First-principles data

polar Pca2₁ phase of Hf0.5Zr0.5O2 with 6.25 cat.% Ba and compensating vacancies on 3.12% of O sites, 0% biaxial strain relative to the polar phase's (111) plane, lowest-energy orientation for this phase, one Hf15Zr15Ba2O62 SQS cell by PBEsol (remark: not checked against measurements) => energy difference from the polar Pca2_1 film, E − E_film(Pca2_1) 0.0 meV per formula unit
amorphous In-Ga-Zn oxide (In:Ga:Zn = 1:3:6), O atom (bonded to 1 In and 2 Zn; 3.98 Å from the defect) at interstitial H (charge -1; as a hydroxyl; nearest metals Zn at 2.3 Å, Zn at 2.5 Å, Ga at 2.6 Å, Ga at 2.6 Å and Zn at 2.7 Å) by HSE06 on r2SCAN geometries (remark: such values missed their lab check; a learned potential made the glass; it may ionize in a larger cell; metals trap two of the electrons, and in HSE06 such forms are almost never as stable as charge +1) => ¹⁷O C_Q 5.46 MHz
MFM capacitor at 0 V (ferroelectric: tetragonal P4mm BaTiO3 (001), both electrodes: Pt (001)), TiO2-terminated, 17 cation planes thick, fcc Pt electrodes lattice-matched to the film, sharp monodomain model, top interface's terminal cations fully replaced by Hf, P up toward the top interface, cation planes numbered from the bottom (P-tail) interface by r2SCAN+rVV10 (remark: not checked against measurements) => DOS at the Fermi level in cation layer 7 2e-05 per eV per cation, DOS at the Fermi level in cation layer 8 2.2e-07 per eV per cation, DOS at the Fermi level in cation layer 9 3.2e-06 per eV per cation, DOS at the Fermi level in cation layer 10 6.9e-08 per eV per cation, DOS at the Fermi level in cation layer 11 2.8e-05 per eV per cation, DOS at the Fermi level in cation layer 12 2.4e-06 per eV per cation
m-ZrO2(-111) fluorinated to 18.0 F per nm², ligand transfer F* + AlH(CH3)2 → H* + AlF(CH3)2, which hands H to a top Zr atom (originally bonded to 5 F and 3 O), 1.33 nm² supercell by HSE06-D3(BJ)//r2SCAN+rVV10 (remark: r2SCAN+rVV10 missed its lab check on barriers; a higher saddle may lie on the way; a lower path may exist; the product has a lower form; the saddle may be that of another motion; the starting site has a lower form; the surface is metastable, as it has a lower form) => overall energy barrier, desorption included (largest energy rise from any state to any later state) 2.35 eV
zinc blende GaAs, V_As-O_As pair, total magnetic moment 0 μB for q = +2 and 1 μB for q = +1, metastable configuration at q = +2 by r2SCAN (remark: one charge is never the lowest (negative U)) => mass-weighted displacement ΔQ between charge states +2 and +1 7.69 amu^½ Å, largest atomic displacement between the +2 and +1 charge states 0.63 Å
A-La2O3, V_O-Hf_La pair, charge -2, spin 3/2, on the O site with 4 La at a mean 2.39 Å, about C3v symmetry, nucleus: La with 6 O at 2.39 to 2.97 Å, with the most spin, mean of 3 alike by DD-PBE0 on HSE06 geometries (remark: hardly checked against measurements for such a metal; the ground state is unsure; the orbital term is left out, and may be large; the isotropic part lacks core polarization) => ¹³⁹La isotropic hyperfine coupling constant 60.1 MHz, ¹³⁹La dipolar hyperfine term A_dip (A∥ = A_iso + 2A_dip) 5.75 MHz
oxygen-doped SiGe (F-43m) with a dopant concentration of 7.3×10²⁰ atoms/cm³ (3.12% of the germanium replaced), ordered alloy, periodic array of neutral dopants, at the undoped r2SCAN lattice, site symmetry mm2, no spin-orbit coupling by LAK on r2SCAN geometries (remark: not checked against measurements) => calculated mean energy of the in-gap dopant band (VBM = 0) 0.63 eV, calculated lower edge of the impurity band (IB) in the bandgap relative to E_V 0.43 eV, calculated high-energy edge of the impurity band in the forbidden gap, measured from the top of the valence band 0.88 eV, fractional occupation of the impurity band in the band gap 0.0 %, O contribution to the impurity band in the band gap 2 %, percentage of the dopant-induced band in the gap residing on the atoms next to oxygen 44 %
the gas-phase ligand exchange RuF5 + SiH2I2 → RuF4I + SiH2FI by PW6B95-D3(BJ)//ωB97X-D3(BJ) (remark: not checked against measurements; DFT didn't confirm the whole path) => transition-state enthalpy (298 K, quartet, step 3 of 3) relative to infinitely separated reactants -74.9 kJ/mol
Ti (space group P63/mmc), Zn hopping between interstitial positions by PBEsol on r2SCAN geometries (remark: not checked against measurements) => formation energy of the highest transition state for Zn migration, referenced to bulk Zn 2.38 eV, energy of the true interstitial relative to the lowest-energy configuration, in which it occupies a host site 0.48 eV
H-saturated Si0.5Ge0.5(100)-(2×1) with one H per dimerized surface atom, band of the antisymmetric Si-C stretch of CH3 bonded to Si (mixed with the rock of CH3 bonded to Si; 2 modes per cell) at the reacting site after the step Si-H* + SiMe3(NMe2) → Si-SiMe3* + HNMe2, 1.2 nm² surface cell by rev-vdW-DF2 (remark: not checked against measurements; one random arrangement of the alloy; the product may have lower forms) => IR intensity per cell with the field normal to the surface 0.6 km/mol
surface reaction CCHCH2O_ads → CH2CHC_ads + O_ads on single-crystal Pt(111) by optB88-vdW//rev-vdW-DF2 (remark: the same calculation in rev-vdW-DF2 missed its lab check) => intrinsic activation energy of the surface step, from the adsorbed reactant 1.08 eV
TiO2(101) (anatase, clean surface), F atom (in ClF2; bonded to Cl; F-Cl 1.64 Å) of reacted ClF3 (split into ClF2 (on O) and F (on Ti)), adsorbate coverage of 0.86 per nm² by PBEsol ΔSCF on r2SCAN+rVV10 geometries (remark: its lab check passed, but had no case like this; other products may be lower; less sure, as electrons probably drifted into a level that the hole pulls down) => F 1s binding energy (referenced to the vacuum level of the adsorbate-free surface, calibrated to one measured line) 691.88 eV